Simulation summary

compound, space group, theory, formation energy per atom [eV atom⁻¹]
LaMoN2, P4/mmm, RPA@r²SCAN, -1.00
VNb₃C₂Si₂, Pm, r2SCAN meta-GGA, -0.54
LaAgF₄, P4/mmm, r2SCAN meta-GGA, -3.36
ordered ZnSn₀.₅Ge₀.₅As₂, I4̄, HSE06 hybrid DFT, -0.25